Calculated properties

Task: estimate the rVV10 result for a neutral Mn interstitial in VMn2Se3 (space group Pm) (24-atom cell) (remark: doubtful: the moment doesn't fit the electron count, so bands are partly filled on this k-mesh).
Answer: net μ_spin per cell 1.834 Bohr magnetons and maximum site-projected spin moment 3.511 Bohr magnetons

Q: What does DFT-r2SCAN give for Ni₂PdSi₄ (space group Cm, No. 8)?
A: The volumetric mass density is 5.816 g/cm3, the average distance from each atom to its closest neighbor is 2.320 angstrom, the cell length a is 11.22 angstrom, the b-axis length is 3.546 angstrom, the length of lattice vector c is 4.877 angstrom and the angle between the a and c axes of the conventional cell is 98.35 degrees.

Q: What does TASK give for PrTiGe (space group P4/nmm)?
A: The net magnetization is 1.65 μB/atom.

Task: estimate the r2SCAN+SOC result for the (0 1 0) facet of YTaN₂ (space group Pnma, No. 62) (4.8 Å thin film).
Answer: WF 3.39 eV

Task: estimate the PET-OMAD-S (machine-learned potential) result for Y4Zn3Sn (space group R-3m).
Answer: B_0 62 GPa

Q: What does DFT (LDA) give for Au_Pt in TiTaPtAl₃ (space group Amm2, No. 38) (1 in every 6 substituted)?
A: The DOS near E_F (about ±0.4 eV) is 0.476 states/eV per atom.

Task: estimate the DFT-r2SCAN result for the (11-20) facet of MgSc₂Se (space group R-3m, No. 166) (7.2 Å thin film).
Answer: average distance from each atom to its closest neighbor 2.717 angstrom, slab thickness between the outermost nuclei 6.073 angstrom and minimum distance between any two atoms 2.623 angstrom

Q: What does DFT-HSE06 give for P_O (site 2 of 4) in TiO₂(B) (space group C2/m, No. 12) (1 in every 24 substituted)?
A: The cell length a is 12.15 angstrom, the b-axis length is 3.723 angstrom, the length of lattice vector c is 6.649 angstrom, the ⟨d⟩ from the doped site to its 2 NNs is 2.335 angstrom and the lattice volume change on a per-atom basis is 1.893 %.

Task: estimate the DFT-PBEsol result for a thin (10-11)-oriented layer of VB₂ (thickness ≈ 8 Å, Ti substituted for the outermost V).
Answer: DOS near E_F (about ±0.2 eV) 0.299 states/eV per atom

Task: estimate the DFT-r2SCAN result for the (1 0 1) facet of Pd₅Cu₄ (space group I4/mmm, No. 139) (10.1 Å thin film).
Answer: WF 4.85 eV

Q: What does DFT-r2SCAN give for the (100) surface of YSc2N3 (space group Pmmn) (8.1 Å film)?
A: The E_surf is 2.78 J/m².

Q: What does DFT-r2SCAN give for Se_B in Sc₂Rh₅ZnB₂ (space group P4/mbm, No. 127) (1 in every 8 substituted)?
A: The cell length a is 9.251 angstrom, the length of lattice vector c is 3.139 angstrom, the ⟨d⟩ from the doped site to its 6 NNs is 2.370 angstrom and the lattice volume change on a per-atom basis is 2.744 %.

Q: What does BEEF-vdW give for the (100) surface of Ni3Cu4 (space group C2/m) (12.3 Å film)?
A: The WF is 4.83 eV.

Task: estimate the DFT-HSE06 result for the (1 0 0) facet of BaMgAu₂Zn (space group I-4m2, No. 119) (8.7 Å thin film).
Answer: theoretical bandgap energy 0.00 eV

Q: What does HISS give for the (1 0 1) facet of Ti₂Ag (space group I4/mmm, No. 139) (8.4 Å thin film)?
A: The theoretical bandgap energy is 0.00 eV.

Q: What does DFT-r2SCAN give for Y_Ba in BaOsF₆ (space group R-3m, No. 166) (1 in every 4 substituted) (remark: doubtful)?
A: The energy of substitution is 0.74 eV.